Relaxed structures from a DFT study of interstitial O near the interface of amorphous ZrO2 on amorphous Al2O3

They can include metastable forms and reference structures, such as a clean host or a free molecule. Learned potentials proposed many of the starting structures, and made any amorphous part.

A periodic cell (Al52O159Zr40, charge +1, net moment 1 μB), relaxed in HSE06:
251
Lattice="11 0 0 0 11 0 0 0 23.5601" pbc="T T T"
O 0.705 4.503 0.112
Zr 0.005 6.523 0.194
Zr 1.119 9.469 0.3
Zr 4.607 2.223 0.438
O 2.307 0.139 0.505
O 9.594 3.057 0.512
O 3.859 5.356 0.502
O 6.951 7.176 0.511
Zr 8.084 1.779 0.784
O 9.829 8.099 1.021
Zr 7.913 8.841 1.013
Zr 4.401 9.998 1.043
O 1.319 7.649 1.44
O 8.473 10.904 1.367
O 4.296 7.717 1.46
O 0.84 1.907 1.633
O 7.42 4.938 1.578
O 6.207 9.751 1.758
Zr 5.383 5.719 1.931
O 4.302 1.009 1.995
O 4.979 3.612 2.052
Zr 10.961 3.754 2.145
O 10.174 5.69 2.074
O 0.548 9.96 2.221
O 6.925 1.603 2.573
O 3.147 9.794 2.648
Zr 2.003 0.577 2.744
Zr 10.636 8.191 2.915
O 1.617 4.262 3.016
O 8.463 8.957 3.079
Zr 8.342 5.326 3.35
Zr 2.981 7.846 3.255
Zr 7.404 10.754 3.34
O 3.927 6.055 3.391
O 6.692 6.662 3.37
Zr 5.168 2.321 3.616
O 9.505 3.554 3.607
O 1.2 7.058 3.912
O 3.244 1.604 4.09
O 6.985 3.938 4.21
O 8.976 0.658 4.266
O 9.448 6.958 4.305
O 0.967 0.687 4.476
Zr 2.693 4.793 4.544
O 6.124 9.615 4.476
O 4.457 3.849 4.763
O 10.975 9.034 4.812
Zr 7.511 7.937 4.866
Zr 8.33 2.485 5.045
O 3.496 8.345 5.106
O 6.436 1.54 5.209
Zr 10.367 10.802 5.547
O 1.711 3.33 5.637
O 7.57 6.004 5.746
Zr 0.168 7.133 5.729
O 8.586 9.492 5.749
Zr 2.335 1.37 5.96
Zr 5.931 4.7 6.003
O 1.771 5.85 6.069
Zr 4.821 9.431 6.137
O 4.171 0.397 6.265
O 10.013 1.888 6.29
O 10.299 5.432 6.482
O 4.316 5.873 6.608
O 6.48 8.28 6.607
O 7.76 3.549 6.686
O 1.32 10.844 6.811
O 4.915 3.256 7.24
Zr 0.764 4.115 7.264
O 1.053 8.02 7.332
Zr 5.774 1.357 7.46
Zr 8.539 5.338 7.583
Zr 2.944 6.856 7.625
O 9.972 10.404 7.605
O 7.802 0.758 7.665
Zr 7.879 9.501 7.654
O 1.704 2.344 7.922
O 8.921 7.52 7.934
O 3.763 8.713 7.937
O 5.86 10.287 7.91
O 6.492 5.282 8.072
Zr 9.556 1.548 8.261
O 9.998 3.69 8.352
Zr 0.781 9.768 8.406
O 1.675 5.402 8.511
O 4.04 0.927 8.852
Zr 5.139 4.266 9.002
O 6.155 2.431 9.228
O 0.082 0.719 9.508
O 4 6.103 9.527
Zr 4.392 9.98 9.523
O 8.694 5.576 9.617
O 8.509 9.471 9.642
Zr 2.236 1.517 9.719
O 2.232 10.372 9.774
O 3.161 3.542 9.977
Zr 9.408 7.495 9.971
O 1.945 7.593 10.048
O 0.101 8.677 10.093
O 9.016 2.149 10.153
O 5.901 8.508 10.161
O 0.681 3.812 10.495
Zr 9.631 4.031 10.627
Zr 1.912 5.468 10.552
O 5.894 10.972 10.657
O 5.656 4.099 11.021
Zr 5.589 1.888 11.089
O 10.732 6.138 11.105
Zr 4.716 7.197 11.119
O 3.697 8.975 11.32
Zr 7.348 9.708 11.255
O 3.727 1.371 11.39
O 2.995 3.876 11.376
Zr 10.24 0.94 11.498
O 1.36 1.475 11.676
O 8.457 7.89 11.66
Zr 1.585 8.99 11.658
O 8.249 0.411 11.974
O 3.133 6.374 12.115
Al 1.115 3.253 12.213
O 8.314 4.427 12.188
O 6.278 6.509 12.236
O 10.35 2.798 12.287
Al 6.6 4.751 12.303
O 0.011 10.173 12.284
Al 2.768 1.219 12.9
O 6.447 2.162 12.913
Al 10.806 6.311 12.888
O 0.911 4.888 13.09
O 1.059 7.581 13.093
Al 7.592 7.366 13.174
O 6.958 9.114 13.199
O 2.144 10.491 13.401
Al 8.115 1.377 13.529
O 2.205 2.828 13.606
O 9.155 6.314 13.7
O 4.266 0.667 13.835
O 9.848 0.786 13.826
Al 2.708 6.694 13.827
O 6.648 4.628 14.068
Al 0.331 10.709 14.083
Al 8.444 4.571 14.168
O 3.534 8.258 14.197
Al 5.623 1.584 14.398
O 8.654 2.836 14.453
Al 3.605 10.062 14.474
O 4.387 5.904 14.588
O 7.023 0.51 14.708
Al 1.553 4.095 14.808
O 6.792 7.319 14.918
Al 6.855 9.742 14.855
O 0.839 1.187 15.123
Al 10.244 2.153 15.057
Al 4.912 7.565 15.183
Al 5.399 4.66 15.295
O 1.952 5.857 15.256
O 10.825 3.907 15.395
O 10.802 9.657 15.393
O 5.197 9.523 15.455
O 5.205 2.853 15.562
O 8.223 9.205 15.832
O 8.431 5.226 15.975
O 3.072 10.837 15.977
Al 8.203 7.337 16.099
Al 2.177 1.366 16.235
O 2.353 3.218 16.185
O 9.972 7.106 16.39
O 9.613 1.254 16.467
Al 9.325 10.45 16.538
Al 10.23 5.206 16.607
Al 0.046 8.479 16.688
O 4.337 7.354 16.837
Al 2.221 6.258 17
O 5.833 4.911 17.051
Al 4.335 10.337 17.204
Al 5.482 2.436 17.331
O 1.613 7.934 17.35
O 5.295 0.759 17.484
O 7.226 2.875 17.537
Al 7.622 4.683 17.506
O 0.681 5.526 17.561
Al 8.495 1.684 17.725
O 7.357 7.156 17.672
O 8.014 0.003 17.79
O 10.348 9.726 17.812
O 2.44 1.56 17.944
Al 2.496 3.402 17.974
Al 5.615 7.631 17.987
O 9.552 4.372 18.098
O 3.15 5.198 18.081
O 5.522 9.354 18.195
O 2.957 10.082 18.41
O 4.359 3.181 18.562
Al 4.858 4.991 18.611
Al 2.106 8.671 18.89
Al 6.873 10.261 18.863
O 1.124 3.569 19.143
Al 0.099 5.071 19.24
O 9.113 2.046 19.307
O 7.594 5.125 19.255
O 5.293 6.586 19.338
Al 2.634 0.525 19.448
Al 8.016 6.963 19.439
Al 10.657 10.385 19.428
O 7.662 8.861 19.648
O 0.814 0.642 19.748
O 9.745 6.833 19.665
Al 8.774 3.821 19.759
O 0.645 8.987 19.852
O 3.001 7.921 20.191
O 6.661 0.418 20.264
O 1.087 6.22 20.254
Al 0.938 2.323 20.381
O 5.29 4.425 20.42
O 2.695 2.018 20.47
Al 3.922 3.227 20.584
Al 10.989 7.556 20.634
O 9.407 10.775 20.58
Al 8.227 1.265 20.69
O 10.209 4.209 20.737
O 3.692 10.652 20.771
O 7.776 3.009 21.013
Al 2.665 6.312 21.041
Al 5.749 6.058 21.107
O 7.259 6.987 21.139
Al 7.21 8.721 21.339
Al 5.234 0.293 21.436
O 2.945 4.54 21.375
Al 3.937 8.911 21.352
O 5.008 2.222 21.598
O 5.627 9.378 21.65
Al 6.335 3.439 21.817
O 4.364 6.939 21.887
O 0.41 2.399 22.096
O 0.077 8.061 22.345
Al 9.454 10.616 22.332
O 8.41 1.014 22.476
Al 10.31 3.843 22.547
O 6.41 5.05 22.511
O 8.317 9.285 22.587
O 2.016 6.395 22.775
O 9.379 5.484 22.943
O 0.012 10.922 23.045
Al 2.489 4.546 23.143
O 3.146 8.885 23.055
O 5.066 0.339 23.226
Al 1.252 1.532 23.463
O 6.529 2.7 23.499
O 2.746 2.774 23.456
Al 7.71 5.677 23.508
Al 3.533 7.075 23.516

A periodic cell (Al52O159Zr40, charge +1, net moment 1 μB), relaxed in HSE06:
251
Lattice="11 0 0 0 11 0 0 0 23.5601" pbc="T T T"
O 0.714 4.517 0.122
Zr 0.002 6.532 0.208
Zr 1.128 9.482 0.285
Zr 4.621 2.245 0.44
O 2.311 0.154 0.494
O 9.602 3.07 0.523
O 3.877 5.368 0.487
O 6.922 7.163 0.528
Zr 8.092 1.791 0.779
O 9.789 8.088 1.023
Zr 7.883 8.846 0.996
Zr 4.391 10.015 1.033
O 1.3 7.674 1.441
O 4.282 7.738 1.448
O 8.464 10.911 1.362
O 0.854 1.932 1.631
O 7.421 4.94 1.581
O 6.192 9.764 1.754
Zr 5.386 5.744 1.928
O 4.293 1.029 1.992
O 4.982 3.63 2.051
O 10.169 5.693 2.077
Zr 10.969 3.774 2.17
O 0.533 9.986 2.207
O 6.916 1.621 2.562
O 3.131 9.81 2.634
Zr 1.994 0.594 2.743
Zr 10.611 8.238 2.906
O 1.616 4.309 3.033
O 8.437 8.98 3.072
Zr 2.95 7.868 3.238
Zr 7.392 10.774 3.331
Zr 8.333 5.341 3.35
O 3.912 6.086 3.376
O 6.678 6.681 3.362
Zr 5.156 2.33 3.613
O 9.498 3.576 3.622
O 1.161 7.124 3.911
O 3.244 1.587 4.098
O 6.976 3.966 4.226
O 8.949 0.691 4.28
O 9.412 6.986 4.297
O 0.938 0.734 4.462
O 6.097 9.644 4.468
Zr 2.707 4.845 4.568
O 4.438 3.848 4.754
O 10.93 9.078 4.803
Zr 7.475 7.962 4.86
Zr 8.303 2.52 5.059
O 3.465 8.379 5.095
O 6.411 1.56 5.209
Zr 10.347 10.838 5.54
O 1.713 3.355 5.613
Zr 0.096 7.168 5.724
O 8.559 9.506 5.748
O 7.513 6.042 5.752
Zr 2.311 1.399 5.956
Zr 5.872 4.736 6.016
O 1.677 5.876 6.04
Zr 4.785 9.461 6.126
O 4.151 0.424 6.289
O 10.012 1.97 6.295
O 10.211 5.452 6.468
O 4.198 5.889 6.481
O 6.439 8.323 6.607
O 7.743 3.566 6.713
O 1.297 10.86 6.774
O 4.902 3.251 7.233
Zr 0.682 4.134 7.186
O 1.009 8.07 7.309
Zr 5.749 1.379 7.454
O 7.775 0.787 7.635
Zr 8.446 5.373 7.59
Zr 2.871 6.901 7.577
Zr 7.845 9.537 7.646
O 9.942 10.455 7.592
O 1.602 2.36 7.897
O 8.87 7.54 7.931
O 3.707 8.749 7.913
O 5.822 10.319 7.949
O 6.389 5.307 8.034
Zr 9.524 1.598 8.257
O 10 3.742 8.416
O 1.565 5.445 8.447
Zr 0.756 9.851 8.399
O 3.97 0.963 8.886
Zr 5.067 4.205 9.043
O 6.131 2.414 9.275
O 4 6.152 9.445
O 0.022 0.75 9.504
Zr 4.324 10.006 9.506
O 8.592 5.585 9.627
O 8.464 9.506 9.632
Zr 2.253 1.774 9.748
O 3.183 3.692 9.77
O 2.18 10.414 9.825
Zr 9.38 7.502 9.946
O 1.946 7.541 9.98
O 0.062 8.69 10.031
O 8.965 2.184 10.138
O 5.867 8.507 10.145
Zr 2.047 5.355 10.403
O 0.807 3.747 10.615
Zr 9.605 4.075 10.615
O 5.751 10.946 10.774
O 5.562 4.089 11.107
O 10.647 6.081 11.068
Zr 4.703 7.187 11.075
Zr 5.619 1.899 11.158
Zr 7.301 9.716 11.24
O 3.64 8.915 11.286
O 3.698 1.676 11.431
Zr 10.203 0.922 11.452
Zr 1.531 9.046 11.527
O 8.434 7.905 11.63
O 1.296 1.483 11.715
O 8.221 0.42 11.973
O 3.063 6.227 11.986
O 8.259 4.439 12.195
O 6.256 6.508 12.228
O 10.208 2.798 12.273
O 10.969 10.167 12.263
Al 0.91 3.232 12.359
Al 6.543 4.752 12.358
Al 10.769 6.31 12.836
Al 2.739 1.269 12.887
O 6.484 2.165 12.989
O 1.029 7.593 12.984
O 0.824 4.893 13.147
Al 7.585 7.361 13.137
O 6.952 9.098 13.173
O 2.132 10.527 13.381
O 2.202 2.893 13.542
Al 8.16 1.378 13.554
O 9.125 6.333 13.689
Al 2.564 6.792 13.693
O 4.282 0.655 13.752
O 9.88 0.804 13.835
O 6.638 4.632 14.136
O 3.511 8.305 14.107
Al 0.342 10.711 14.06
Al 8.447 4.57 14.171
O 4.257 6.076 14.213
Al 5.672 1.449 14.407
Al 3.603 10.09 14.426
O 8.684 2.843 14.503
O 7.085 0.423 14.703
O 4.008 4.759 14.726
Al 1.697 4.178 14.818
Al 6.889 9.654 14.848
O 6.773 7.339 14.9
O 0.892 1.187 15.102
Al 10.297 2.165 15.095
Al 4.892 7.61 15.108
O 1.913 5.994 15.226
O 10.916 3.894 15.421
Al 5.53 4.306 15.438
O 5.198 9.501 15.411
O 10.838 9.651 15.382
O 5.358 2.553 15.742
O 8.258 9.158 15.84
O 8.47 5.213 15.974
O 3.178 10.897 15.967
Al 8.238 7.284 16.067
Al 2.203 1.378 16.238
O 2.392 3.2 16.189
O 10.013 7.085 16.371
O 9.69 1.238 16.493
Al 9.341 10.429 16.546
Al 10.304 5.202 16.592
O 4.33 7.188 16.72
Al 0.081 8.462 16.674
Al 2.312 6.275 16.975
O 5.9 4.835 17.093
Al 4.312 10.299 17.249
O 1.653 7.938 17.353
Al 5.593 2.272 17.522
Al 7.694 4.704 17.554
O 0.75 5.529 17.558
O 7.375 7.074 17.634
O 7.302 2.847 17.656
O 8.041 0.012 17.782
O 5.41 0.587 17.801
Al 8.601 1.674 17.771
O 10.376 9.702 17.808
O 2.493 1.545 17.947
Al 5.615 7.512 17.898
Al 2.528 3.389 17.973
O 9.592 4.394 18.106
O 3.194 5.151 18.076
O 5.481 9.219 18.099
O 2.93 10.078 18.409
O 4.406 3.115 18.597
Al 4.89 4.92 18.633
Al 6.739 10.329 18.756
Al 2.092 8.663 18.906
O 1.142 3.549 19.13
Al 0.146 5.06 19.225
O 7.633 5.136 19.301
O 5.299 6.542 19.298
O 9.218 2.034 19.354
Al 8.008 7.009 19.427
Al 10.656 10.371 19.428
Al 2.631 0.523 19.464
O 7.582 8.904 19.564
O 0.812 0.638 19.733
O 9.729 6.903 19.668
Al 8.805 3.821 19.784
O 0.656 8.992 19.88
O 3.016 7.917 20.181
O 6.672 0.408 20.279
O 1.086 6.232 20.252
Al 0.914 2.317 20.379
O 5.283 4.417 20.435
O 2.677 2.014 20.49
Al 3.906 3.22 20.621
Al 10.981 7.563 20.649
O 9.409 10.739 20.587
Al 8.245 1.24 20.688
O 10.241 4.222 20.746
O 3.702 10.656 20.755
O 7.77 2.984 20.979
Al 2.669 6.317 21.04
Al 5.77 6.069 21.088
O 7.245 7.048 21.114
Al 7.202 8.79 21.272
Al 3.943 8.915 21.343
Al 5.242 0.299 21.443
O 2.934 4.547 21.377
O 5.008 2.224 21.609
O 5.618 9.397 21.665
Al 6.347 3.442 21.803
O 4.375 6.94 21.87
O 0.411 2.403 22.103
Al 9.456 10.608 22.341
O 0.077 8.072 22.361
O 8.434 1.024 22.475
O 6.456 5.061 22.474
Al 10.327 3.853 22.561
O 8.292 9.295 22.574
O 2.023 6.409 22.776
O 9.385 5.492 22.945
O 3.146 8.895 23.038
O 0.013 10.923 23.043
Al 2.493 4.563 23.149
O 5.072 0.357 23.231
Al 1.268 1.554 23.464
O 6.544 2.718 23.489
O 2.757 2.791 23.453
Al 7.716 5.681 23.516
Al 3.55 7.087 23.499

A periodic cell (Al52O159Zr40), relaxed in HSE06:
251
Lattice="11 0 0 0 11 0 0 0 23.5601" pbc="T T T"
Al 3.285 7.131 0.055
O 0.698 4.504 0.15
Zr 0.02 6.551 0.169
Zr 4.599 2.253 0.434
Zr 1.089 9.458 0.385
O 9.601 3.08 0.518
O 3.735 5.403 0.533
O 2.275 0.149 0.588
O 7.108 7.229 0.552
Zr 8.104 1.807 0.809
Zr 8.04 8.889 1.035
Zr 4.458 9.983 1.02
O 10.081 8.268 1.064
O 1.651 7.554 1.257
O 4.361 7.757 1.407
O 8.549 10.949 1.425
O 7.418 4.958 1.618
O 0.841 1.942 1.686
O 6.296 9.79 1.709
Zr 5.329 5.774 1.897
O 4.35 1.065 1.996
O 4.98 3.665 2.021
O 10.224 5.844 2.116
Zr 10.987 3.811 2.176
O 0.745 9.791 2.389
O 6.963 1.637 2.612
O 3.311 9.857 2.673
Zr 2.058 0.575 2.768
O 1.577 4.309 3.121
Zr 10.642 8.035 3.074
O 8.487 8.935 3.107
Zr 2.962 7.912 3.21
Zr 7.411 10.772 3.348
Zr 8.264 5.322 3.42
O 3.912 6.121 3.358
O 6.644 6.673 3.4
Zr 5.157 2.391 3.608
O 9.469 3.57 3.574
O 1.26 7.051 3.888
O 3.259 1.607 4.1
O 8.987 0.648 4.301
O 6.949 3.93 4.251
O 9.393 6.94 4.399
O 0.97 0.696 4.486
O 6.134 9.614 4.48
Zr 2.655 4.991 4.619
O 4.407 3.925 4.712
Zr 7.48 7.948 4.888
Zr 8.335 2.478 5.043
O 10.941 8.939 4.969
O 3.482 8.398 5.083
O 6.419 1.526 5.205
Zr 10.405 10.791 5.571
O 1.835 3.392 5.675
O 7.526 5.984 5.745
O 8.585 9.5 5.765
Zr 2.325 1.385 5.967
Zr 5.828 4.761 6.014
Zr 10.899 7.144 6.097
Zr 4.781 9.436 6.123
O 4.138 0.391 6.225
O 1.604 5.933 6.174
O 10.031 1.923 6.301
O 10.215 5.157 6.308
O 4.166 5.922 6.473
O 7.766 3.462 6.717
O 6.496 8.318 6.65
O 1.282 10.854 6.805
O 4.884 3.266 7.208
Zr 0.75 4.115 7.221
Zr 5.737 1.402 7.384
Zr 8.517 5.224 7.549
O 1.113 8.092 7.473
O 7.787 0.801 7.632
Zr 7.802 9.704 7.601
O 9.935 10.481 7.648
Zr 2.882 6.893 7.702
O 9.448 7.244 7.703
O 1.577 2.315 7.925
O 5.811 10.358 7.879
O 6.446 5.26 7.998
O 3.78 8.73 7.959
Zr 9.562 1.609 8.277
O 10.044 3.715 8.454
O 1.583 5.418 8.545
Zr 0.752 9.871 8.486
O 3.943 0.96 8.763
Zr 5.14 4.177 9.057
O 6.176 2.372 9.2
O 4.132 6.018 9.463
O 8.383 9.216 9.484
Zr 4.331 10.051 9.509
O 0.035 0.766 9.588
O 8.616 5.547 9.586
Zr 2.302 1.756 9.755
O 3.25 3.604 9.805
O 2.207 10.421 9.827
Zr 9.488 7.408 9.916
O 0.07 8.698 10.07
O 8.943 2.176 10.156
O 5.796 8.478 10.187
O 2.323 7.378 10.267
Zr 2.187 5.305 10.475
O 5.948 10.928 10.53
O 0.855 3.743 10.701
Zr 9.63 4.05 10.651
Zr 5.795 1.823 11.109
O 5.661 3.966 11.086
O 10.636 6.057 11.116
Zr 4.498 7.267 11.091
Zr 7.306 9.573 11.195
O 3.865 1.429 11.315
O 3.675 9.113 11.421
Zr 10.206 0.854 11.517
O 8.468 7.822 11.598
Zr 1.579 8.901 11.568
O 8.231 0.331 11.942
O 1.465 1.492 11.871
O 8.274 4.437 12.18
O 3.264 5.894 12.194
O 6.184 6.513 12.216
O 10.241 2.708 12.289
Al 6.543 4.78 12.318
O 0.032 10.153 12.306
Al 0.934 3.171 12.409
Al 2.98 0.855 12.744
Al 10.773 6.281 12.88
O 6.497 2.081 12.988
O 1.155 7.439 12.995
Al 7.57 7.311 13.119
O 6.99 9.062 13.165
O 0.656 4.787 13.276
O 2.185 10.338 13.438
O 4.55 0.227 13.55
Al 8.118 1.304 13.58
O 2.299 3.272 13.653
O 9.114 6.308 13.71
Al 2.783 6.55 13.801
O 9.825 0.721 13.875
O 3.088 2.149 14.023
O 6.625 4.564 14.084
O 3.659 8.098 14.103
Al 0.376 10.702 14.087
Al 8.42 4.542 14.186
Al 5.586 1.402 14.369
Al 3.71 9.894 14.426
O 8.671 2.807 14.472
O 4.373 5.749 14.682
O 7.04 0.41 14.761
Al 6.862 9.632 14.843
O 6.79 7.282 14.901
O 0.872 1.274 15.03
Al 1.412 4.284 14.977
Al 10.237 2.124 15.112
Al 4.942 7.412 15.2
Al 5.38 4.482 15.325
O 1.923 5.976 15.284
O 10.857 9.654 15.41
O 10.759 3.883 15.545
O 5.22 9.382 15.51
O 5.241 2.654 15.628
O 8.243 9.152 15.834
O 3.298 10.96 15.834
Al 2.37 1.525 15.972
O 8.414 5.221 16.006
Al 8.194 7.295 16.099
O 2.355 3.376 16.189
O 9.966 7.091 16.413
O 9.657 1.217 16.517
Al 9.31 10.418 16.556
Al 10.215 5.235 16.675
Al 0.055 8.461 16.699
O 4.259 7.252 16.848
Al 2.324 6.295 17.039
O 5.822 4.838 17.059
Al 4.351 10.331 17.183
Al 5.538 2.345 17.413
O 1.615 7.937 17.374
Al 7.602 4.675 17.526
O 0.735 5.52 17.548
O 7.267 2.852 17.563
O 5.407 0.656 17.714
O 7.301 7.141 17.66
O 2.563 1.582 17.774
Al 8.538 1.664 17.768
O 10.332 9.687 17.822
O 8.023 10.993 17.811
Al 2.513 3.4 17.971
Al 5.557 7.595 17.993
O 9.585 4.419 18.167
O 3.173 5.17 18.159
O 5.449 9.297 18.193
O 2.918 10.097 18.3
O 4.427 3.152 18.611
Al 4.895 4.958 18.656
Al 6.743 10.342 18.817
Al 2.104 8.7 18.891
O 1.128 3.522 19.126
Al 0.152 5.028 19.221
Al 2.659 0.554 19.32
O 9.117 2.079 19.347
O 7.576 5.134 19.261
O 5.283 6.569 19.361
Al 7.948 7.017 19.45
Al 10.664 10.393 19.411
O 0.837 0.663 19.641
O 7.551 8.914 19.64
O 9.667 6.947 19.691
Al 8.784 3.865 19.798
O 0.663 9.02 19.872
O 1.076 6.251 20.178
O 3.019 7.931 20.155
O 6.658 0.444 20.301
O 2.722 2.006 20.395
Al 0.961 2.294 20.381
O 5.307 4.444 20.483
Al 3.939 3.222 20.581
Al 10.972 7.576 20.613
O 9.441 10.811 20.582
Al 8.223 1.288 20.72
O 3.71 10.643 20.686
O 10.235 4.247 20.759
Al 2.66 6.312 20.994
O 7.792 3.051 21.06
Al 5.695 6.101 21.182
O 7.208 7.024 21.161
O 2.93 4.522 21.339
Al 7.188 8.769 21.35
Al 5.207 0.305 21.433
Al 3.917 8.903 21.368
O 5.008 2.244 21.618
O 5.6 9.395 21.722
Al 6.335 3.477 21.85
O 4.282 6.956 21.927
O 0.424 2.393 22.094
O 0.047 8.064 22.328
Al 9.486 10.639 22.326
O 8.428 1.026 22.499
Al 10.323 3.848 22.559
O 6.381 5.09 22.593
O 8.346 9.311 22.584
O 1.924 6.344 22.66
O 9.392 5.495 22.968
O 3.079 8.936 23.038
Al 2.461 4.548 23.11
O 0.013 10.947 23.1
O 5.012 0.369 23.214
O 2.727 2.775 23.445
Al 1.23 1.535 23.511
O 6.539 2.705 23.514
Al 7.731 5.685 23.555
